First-principles data

[DFT-HSE06] triclinic Nd₂W₂O₇(TeO₃)₂ in P-1 (remark: 4f levels left out): computed E_g = 4.57 eV
[r2SCAN+U] tetragonal Ra₂MnSi₂O₇ in P-42₁m: computed E_g = 3.12 eV
[DFT-HSE06] cubic Fr₂LiLuI₆ in Fm-3m: computed E_g = 4.29 eV
[DFT-r2SCAN] orthorhombic Mg₅Au₂ in Ibam: computed E_g = 0.00 eV
[DFT-HSE06] K3Pm2YSe6 in C2/m (remark: 4f levels left out): computed E_g = 2.67 eV
[r2SCAN+U] monoclinic BaNp(PO₄)₂ in C2/c: computed E_g = 2.41 eV
[DFT-HSE06] triclinic BaAg₂SiSe₃S in P1: computed E_g = 1.39 eV
[DFT-HSE06] monoclinic La₂Ir₂Ge₂C in C2/m: computed E_g = 0.00 eV
[DFT-r2SCAN] triclinic Au₅In₄Ge in P1: computed E_g = 0.00 eV
[DFT-HSE06] CsNbB2O6 in Pmn21: computed E_g = 4.82 eV
[DFT-HSE06] monoclinic ThV₂O₆ in C2/m: computed E_g = 2.67 eV
[DFT-r2SCAN] rhombohedral Sc₂Co₃Ga in R-3m: computed E_g = 0.00 eV